First-principles data

We ran r2SCAN meta-GGA on rhombohedral Al$_2$HfSc$_4$(0001) (R$\bar{3}$m, rhombohedral) (21.8-Å-thick slab) and found that its surface energy is 1.28 J/m2.

We ran r2SCAN meta-GGA on orthorhombic CdCo$_2$Si (Cmmm, orthorhombic) and found that its incompressibility is 174 GPa.

When Cu3Au-type Ir$_3$Ti is calculated with HSE06 hybrid DFT, the electronic density of states near the Fermi level (within about 0.4 eV) is 0.489 states/eV per atom.

When neutral antisite Sn on the Te sublattice (next to 2 Ca, 3 Sn and 1 Sr) in monoclinic Sn$_2$CaSrTe$_4$ (P2/m, monoclinic) (32-atom supercell, referenced to the pure elements) is calculated with DFT (PBEsol) (remark: doubtful), the formation energy is 2.53 eV.

When a neutral Mg-on-Zn antisite (site 5 of 6) in MgZn6O7 (R3m) (42-atom cell, from the pure elements) is calculated with r²SCAN+D3(BJ), the formation energy is -2.53 eV.

When tetragonal Pd$_2$SrGeP (I4mm, tetragonal) is calculated with HSE06 hybrid DFT, the electronic density of states near the Fermi level (within about 0.4 eV) is 0.353 states/eV per atom.

We ran HSE06 hybrid DFT on a neutral Sb self-interstitial in monoclinic AgKCsSb (P2$_1$/m, monoclinic) (32-atom supercell) and found that its calculated maximum bandgap in the neighbourhood of the Fermi energy is 0.620 eV, its total magnetic moment per cell is 1 μ_B and its maximum spin magnetic moment on a single atom is 0.222 μ_B.

When a sheet of AgGaP2S6 (C2) (1 layer) is calculated with r²SCAN+D3(BJ), the conduction band minimum below the vacuum level is 4.30 eV.